DFT results

Cu3NbO4 in I-42m / DFT-r2SCAN / net magnetic moment 0.00 μB per atom
Fe8Nb3Zr in P3m1, (01-12) facet / DFT-PBEsol / surface energy 3.06 J/m²
nickel monoboride (NiB) in Pmma / DFT-r2SCAN / density 6.79 g/cm³ / cohesive energy 5.38 eV/atom / states at Fermi level 0.431 per eV per atom [expt.: NiB (CrB type, Cmcm): density = 7.13 g/cm³]
O6TbVZr in P21/c / DFT-r2SCAN (remark: 4f moments left out) / net magnetic moment 0.00 μB per atom